DFT results

RuAl(110) with 4.0 Cl per nm² on its terrace, etch step *RuCl2 + *Cl → RuCl3(g) (the Ru is an adatom, and takes Cl from the terrace), 1.00 nm² cell
functional: r2SCAN+rVV10
remark: not checked against measurements; its electronic state is in doubt; r2SCAN+rVV10's magnetism here may be an artefact
forward activation energy: 0.96 eV
reverse activation barrier relative to an intermediate: 0.21 eV

diamond-cubic germanium in Fd-3m, No. 227, complex of a substitutional sulfur impurity and a substitutional bismuth impurity, at the measured lattice, charge 0, spin 1/2, about Cs symmetry, nucleus: Ge with 3 Ge at 2.44 to 2.47 Å and 1 S at 2.67 Å, with the most spin
functional: r2SCAN on HSE06 geometries
remark: this charge is never the stable one; sensitive to the k-mesh
N↑ − N↓ in the atom's Voronoi cell: 0.346 electrons

a free-standing (110) film of 10 cation layers cut from rock salt (Fm-3m) ZnO, 2×2 cell, with 3 HF taken up on each face per 51 Å² cell
functional: r2SCAN+rVV10
remark: the same calculation in HSE06 missed its lab check; sensitive to the arrangement of H; the k-mesh can miss a band edge
IE from the bulk valence band edge (two-face mean): 6.00 eV

SiO2/4H-SiC stack with (0001) and (000-1) interfaces, added C atom (bonded to 1 C at 1.31 Å and 2 Si at 1.83 to 1.84 Å; 6.8 Å into the 4H-SiC from the interface at the Si face (0001) of 4H-SiC) at interstitial C (charge +1; spin moment 1 μB; 6.8 Å into the 4H-SiC from the interface at the Si face (0001) of 4H-SiC) in a stack
functional: hybrid DFT (HSE06)
remark: one small model of the interface
ground-state C partial charge from intrinsic atomic orbitals: -0.44 e

regular In atom (as a self-trapping site) near the interface of amorphous HfO2 on amorphous In3GaZn2O8, 6.2 Å into the amorphous In3GaZn2O8 from interface 2, at a site bonded to 4 O, Fermi level at the VBM of amorphous In3GaZn2O8
functional: DFT (r2SCAN)
remark: one site in one model; not checked against measurements
formation energy relative to the as-built neutral site at charge 0: 0.00 eV

Cl_O defect in a-Ga-Zn-O (Ga/Zn = 1/1), at an O site with original bond lengths of 1.84 and 1.89 Å (Ga–O) and 1.91 Å (Zn–O)
functional: DFT (r2SCAN)
remark: a learned potential made the glass; not checked against measurements; one site in one model; includes a lasting rearrangement of the glass
Fermi level, counted upwards from the conduction band minimum, at which the ion takes two electrons and parts into a neutral O vacancy and a distant ion (charge +1): 0.28 eV

F_O defect in a-In-Zn-O (In/Zn = 1/2), on a fourfold-coordinated O site with Zn (1.92, 1.99, 2.06 Å) and In (2.28 Å) neighbors in the pristine host
functional: DD-PBE0
remark: a learned potential made the glass; not checked against measurements; one site in one model; includes a lasting rearrangement of the glass
Fermi level, counted upwards from the conduction band minimum, at which the ion takes two electrons and parts into a neutral O vacancy and a distant ion (charge +1): 0.59 eV

HfO2 in Pca21, Ti on Hf's site next to interstitial H, charge -3, spin 1, about C1 symmetry, nucleus: Hf with 7 O at 2.05 to 2.22 Å, 3.46 Å from the atom with the most spin
functional: r2SCAN on HSE06 geometries
remark: the electron may be partly the host's own
N↑ − N↓ in the atom's Voronoi cell: 0.011 electrons